| Formula | Case | Method | Remark | Work function difference (coated minus uncoated) [eV] |
|---|---|---|---|---|
| bare Ag(111) | ordered monolayer of the carboxylic acid C11H5F17O2 (R-COOH → RCOO* + ½ H2, R = 1H,1H,2H,2H-perfluorodecyl), 2.32 molecules per nm², 1 per cell | optB88-vdW on rev-vdW-DF2 geometries | this kind of calculation missed its lab check; such changes were mostly too negative; noisy by about 0.05 eV | 0.61 |